Simulation summary

Al1 As1 Ga4 Sb4 (Cm), (010) facet, 6.4 Å film by HISS → ionization energy 5.33 eV
TiNbMo₅ intermetallic (Fmm2) by GGA-PBEsol → θ_D^el 420.0 K
magnesium cobalt arsenide (MgCoAs) (Pnma), (010) facet, 9.8 Å film by HSE → theoretical band gap 0.00 eV
manganese iron tin fluoride (Mn₃FeSn₂F₁₂) (C2) by HSE → maximum local spin moment 4.443 μ_B
Mg3 S4 Te2 Zn3 (P3m1), Se_S (site 2 of 4), 1 in 12 by HSE (remark: doubtful: it includes the strain energy of another functional's geometry) → substitution energy E_sub -0.01 eV
As3 P1 S2 Te4 (Cm) by r2SCAN+D3(BJ) → directionally averaged hole effective mass (harmonic mean) 0.318 m0, polycrystalline shear modulus in the Voigt-Reuss-Hill approximation 17.93 GPa, polycrystalline Young's modulus (Hill) 37.80 GPa, ω_max(Γ) of the simulation cell 293.0 cm^-1, Te₂As₂S–Te₂P₂S mixing energy (R3̄m endmembers as reference) 4.739 meV/atom, isotropic Poisson ratio (VRH) 0.054
DyPtSb (F-43m) by HISS → total magnetic moment per atom 1.67 μB/atom
Ti12C3ON2 (Cmm2) by MACE-MPA-0 (machine-learned potential) → polycrystalline shear modulus in the Voigt-Reuss-Hill approximation 103.0 GPa, polycrystalline Young's modulus (Hill) 262.5 GPa, ω_max(Γ) of the simulation cell 600.6 cm^-1, isotropic Poisson ratio (VRH) 0.275, longitudinal wave speed c_L in a polycrystal 8.334 km/s, v_t (polycrystal) 4.644 km/s
CoPtPdNi (I-4m2), (100) surface, 3.8 Å film by PET-OMat-S (machine-learned potential) → γ_surf 1.84 J/m²
Pd2Ni (C2/m), (001) surface, 11.6 Å film by r²SCAN → N(E) within ~0.2 eV of E_F 0.789 states/eV per atom, DOS spin polarization near E_F -64.59 %, maximum local spin moment 1.109 μ_B
Sr4SbP2 (I-42d), neutral P vacancy, 28-atom cell, from the pure elements by r²SCAN → energy of formation 0.20 eV
MgAg2TiS4 (I-4) by PET-OMAD-S (machine-learned potential) (remark: without LO-TO splitting) → highest phonon wavenumber at q = 0 (without LO–TO splitting) 404 cm^-1
strontium lanthanum nickel oxide (SrLaNiO₄) (I4mm), (100) facet, 7.6 Å film by HSE12 → theoretical band gap 0.00 eV
yttrium scandium aluminum nitride (YSc₃AlN₅) (Imm2) by GW (G0W0@r2SCAN) → theoretical band gap 1.21 eV
MoPt3Cu2 (P4/mmm), (110) surface, 11.7 Å film by HSE → theoretical band gap 0.00 eV
tantalum copper germanide (TaCuGe₂) (P4/nmm) by r²SCAN → N(E) within ~0.4 eV of E_F 0.249 states/eV per atom
In3Ga2PSb4 (Imm2), (010) surface, 8.8 Å film by r²SCAN → ionization energy 4.64 eV
Ga1 P1 Sb1 Sr2 (P2₁/m), (010) facet, 4.4 Å film by GGA-PBEsol → theoretical direct band gap 0.248 eV
stannite Cu₂CdSiTe₄, Hf_Cd, 1 in 4 by GGA-PBEsol (remark: doubtful) → total spin moment m_s of the cell 0.206 μ_B, maximum local spin moment 0.076 μ_B
yttrium iridium germanide (YIr₄Ge₆) (I4̄2m), (001) facet, 8.9 Å film by HISS → theoretical band gap 0.00 eV
actinium lanthanum thallium selenide (AcLaTl₂Se₄) (P2/m) by HSE → polycrystalline shear modulus in the Voigt-Reuss-Hill approximation 19.25 GPa, polycrystalline Young's modulus (Hill) 48.86 GPa, isotropic Poisson ratio (VRH) 0.269, longitudinal wave speed c_L in a polycrystal 3.007 km/s, v_t (polycrystal) 1.690 km/s, θ_D^el 173.5 K
Au₅Ag₄Al intermetallic (P4/mmm) by GGA-PBEsol → N(E) within ~0.4 eV of E_F 0.272 states/eV per atom
In2GaAsSb2 (P-4m2), neutral In-on-Ga antisite, 24-atom cell by r²SCAN → average outward displacement of the defect's nearest neighbors 0.122 Å, largest displacement magnitude among host-lattice atoms 0.133 Å
manganese iron zinc nitride (MnFe₂ZnN) (P4/mmm) by GGA-PBEsol → N(E) within ~0.4 eV of E_F 0.878 states/eV per atom, DOS spin polarization near E_F -14.28 %, polycrystalline shear modulus in the Voigt-Reuss-Hill approximation 119.0 GPa, polycrystalline Young's modulus (Hill) 304.3 GPa, elastic tensor component C11 404.2 GPa, elastic tensor component C12 124.4 GPa